First-principles data

| crystal | system | functional | remark | log10 of the reactive uptake coefficient at 300 °C, excluding site blocking by the layer |
|---|---|---|---|---|
| the reaction Ru(Me-amd)2(CO)2* → Ru(Me-amd)2(CO)* + CO* on Ru(0001) precovered with 5.7 NH per nm² | 1.59 nm² cell, Me-amd: N,N'-dimethylacetamidinate | harmonic transition-state theory on RPBE//rev-vdW-DF2 | may be too fast, as any rise to the separated fragments isn't counted | -23.1 |
| bond-breaking step HCOOH* → HCOO* + hydrogen adatom on molybdenum (110) with a preadsorbed CO density of 10.7 nm⁻² | 1.12 nm² of surface per periodic cell | harmonic transition-state theory on optB88-vdW//rev-vdW-DF2 | the same calculation in rev-vdW-DF2 missed its lab check on clean surfaces' barriers; any barrier to entering the layer is left out | -5.0 |